When Si-H bond scission in Si(OSiH3)(SiH3)2-H by HF2⁻ with NH4⁺ in aqueous solution (model of silicon's native oxide) (3 extra explicit H2O, [preassociated etchant] = 1 M, associative mechanism) is calculated with ωB97M-V/C-PCM//B3LYP-D4 (remark: this method missed its lab check), the relative Gibbs energy of the pre-reactive complex (25 °C, separated reactants as zero) is 38.0 kJ mol⁻¹, the ΔG‡(TS1) relative to separated reactants (Si–F formation + 2 H transfers, 25 °C) is 49.0 kJ mol⁻¹, the Gibbs energy of the addition intermediate at 25 °C measured from the isolated reactants is 42.3 kJ mol⁻¹, the ΔG_TS2 (Si-H breaking + H transfer, T = 25 °C, relative to the free reactants) is 71.2 kJ mol⁻¹ and the Gibbs free energy of the product complex relative to the separated reactants at 25 °C is -69.4 kJ mol⁻¹.